{"formula": "Mg2Pd8Sn", "sg": "C2/m", "xc": "r²SCAN", "calculated band gap with spin-orbit coupling [eV]": 0.00}
{"formula": "hexagonal Zr3Ta3FeGa2", "sg": "P-62m", "xc": "r²SCAN", "calculated band gap with spin-orbit coupling [eV]": 0.00}